Calculated properties

Within PBE0-D3(BJ)//ωB97X-D3(BJ), electron-attachment-induced PH3 loss from gas-phase ZnCl2(PH3) giving ZnCl2⁻ (remark: not checked against measurements) is found to have a 0 K thermochemical threshold energy of -0.68 eV.